Calculations on a surface W atom (bonded to 10 W, and to 2 C of the adsorbate; 0.1 Å above the adsorbate-free surface's top heavy atom) beside intact adsorbed C2H4 on clean W(110) (coverage 0.88 × 10¹⁴ cm⁻²) with r2SCAN ΔSCF on r2SCAN+rVV10 geometries (remark: its lab check passed, but had no case like this) yield a core-level W 4f7/2 binding energy (from the Fermi level, calibrated to one measured line) of 31.31 eV, a core-level W 4f7/2 binding-energy shift (relative to the substrate's own line) of -0.08 eV, an initial-state part of the W 4f7/2 shift (relative to the substrate's own line) of 0.03 eV and a final-state (screening) part of the W 4f7/2 shift (relative to the substrate's own line) of -0.11 eV.